Simulation summary

| formula | space group | case | functional | result |
|---|---|---|---|---|
| MgCd5S3Te3 | P3m1 | in the MgZn5S3Te3 lattice | HSE06 | theoretical band gap 1.07 eV |
| Ti3VAl2N2 | P-3m1 | - | PBEsol | formation energy -1.21 eV/atom |